Task: estimate the SCAN+rVV10 result for triclinic SrMg$_5$SeS$_5$ (P1, triclinic) (remark: doubtful: it includes the strain energy of another functional's geometry).
Answer: energy of mixing from SrMg5Se6 and SrMg5S6 in the C2/m structure 6.837 meV/atom